Calculated properties

Compound & Space group & Functional & Result \\
\hline
tetragonal Co$_{6}$Hf$_{9}$Sb$_{10}$ & P-4, No. 81 & HSE06 & calculated energy gap 0.4 eV \\
hexagonal Pb$_{2}$AgBa$_{2}$AsTe$_{3}$ & P-6m2, No. 187 & r²SCAN+rVV10 & bulk modulus B 44 GPa \\
cubic RhLa$_{4}$Te$_{3}$ & I4$_{1}$32, No. 214 & r²SCAN+rVV10 & volume 32 Å³/atom \\
rhombohedral Bi$_{4}$TeSe$_{4}$S & R-3m, No. 166 & HSE06 with spin-orbit coupling & calculated energy gap 0.1 eV \\